Crystal	Symmetry	System	Method	Remark	Result
tungsten aluminum bismuth antimonide (W₂Al₂BiSb)	Amm2	-	AM05	doubtful: it includes the strain energy of another functional's geometry	energy of mixing from WAlBi and WAlSb in the I4mm structure 12.74 meV/atom
Ti2BC	P21/m	-	PET-OMat-S (machine-learned potential)	-	bulk modulus 203 GPa
theta-TaN	P-6m2	-	PBEsol	-	density of states within about 0.4 eV of the Fermi level 0.064 states/eV per atom
tungsten molybdenum telluride (WMoTe₄)	P6̄m2	bismuth-for-tellurium substitution (BiTe) (next to 3 W), 1 in 16	LDA	-	calculated widest gap near the Fermi level 0.551 eV; calculated gap between filled and empty levels 0.000 eV